Task: estimate the ωB97M-V//ωB97X-D3(BJ) result for the gas-phase reaction e + VF₅ → VF₄ + F⁺ + 2e (remark: not checked against measurements; a structure keeps a stray imaginary mode).
Answer: thermochemical threshold energy at 0 K 19.82 eV

Q: What does PBE0-D3(BJ)//ωB97X-D3(BJ) give for the gas-phase DEA reaction InFI + e⁻ → InI⁻ + F (remark: not checked against measurements)?
A: The thermochemical threshold energy at 0 K is 2.12 eV.